Q: What does r²SCAN+rVV10 give for TaW<sub>7</sub> in Im-3m?
A: The particle elongation (Gibbs–Wulff construction) is 1, the flatness of the equilibrium crystal shape is 1, the relative area of the most exposed facet family in the Wulff construction is 52 %, the average surface energy of the equilibrium crystal shape is 3.99 J m⁻², the formation energy E<sub>f</sub> of 5 nm NPs is 0.440 eV per atom and the ECS sphericity is 0.96.